Computed values

| compound | symmetry | case | theory | remark | result |
|---|---|---|---|---|---|
| ZnSiN2 | R3m | - | DFT-PBE | doubtful | direction-averaged optical dielectric constant 6.301 |
| monoclinic In2Al3GaSb2As4 | C2, monoclinic | - | PET-OMAD-S+D3(BJ) (machine-learned potential) | - | bulk modulus B 61 GPa |
| beta-tin nitride | - | C replacing N (CN) (site 2 of 2), 1/16 substitution | DFT-PBE | - | unit-cell parameter a 9.002 angstrom; unit cell dimension c 3.465 angstrom; average distance from the dopant site to its 3 nearest neighbors 2.125 angstrom; change in cell volume per atom 1.171 % |
| 1T-lithium titanium disulfide | P-3m1, trigonal | (10-10) surface, film 8.8 angstroms in thickness | DFT-PBEsol | - | average nearest-neighbor distance 2.398 angstrom; slab thickness between the outermost nuclei 7.835 angstrom; shortest interatomic distance 2.279 angstrom |
| vanadium tetrafluoride (VF4) | - | O replacing F (O(F)) (1-fold site) in a sheet, 6.25% O doping | DFT (LDA) | - | per-atom area change ΔA/A_0 -0.468 % |
| trigonal ordered Cd0.5Zn0.5S | P3m1, trigonal | (11-20) surface, film 7.9 angstroms in thickness | PBE0@PBE | - | calculated energy band gap 3.97 eV |
| hexagonal Ru9Rh | P-6m2, hexagonal | - | DFT (LDA) | - | D(E) averaged from about 0.4 eV below to about 0.4 eV above E_F 0.823 states/eV per atom |
| hexagonal tungsten mononitride | P-6m2, hexagonal | (11-20) surface, film 8.5 angstroms in thickness | MACE-MPA-0 (machine-learned potential) | - | E_surf 2.22 J/m² |
| monoclinic ZrSn2S6 | C2/m, monoclinic | - | HSE06@PBE | - | calculated min. direct gap 1.892 eV |
| tetragonal Li2MnCoP2 | P-4m2, tetragonal | - | DFT-PBE | - | unit-cell parameter a 3.705 angstrom; unit cell dimension c 5.884 angstrom |
| rhombohedral manganese thiogallate (MnGa2S4) | R3m, rhombohedral | two-dimensional (2D) nanosheet, layer count 1 | PBE+D3(BJ) | - | average nearest-neighbor distance 2.311 angstrom; vertical distance between the top and bottom atoms 9.186 angstrom; unit-cell parameter a 3.649 angstrom |
| 2H-ScCuO2 | - | (11-20) surface, film 6.5 angstroms in thickness | r²SCAN+D3(BJ) | - | CBM depth below vacuum 1.80 eV |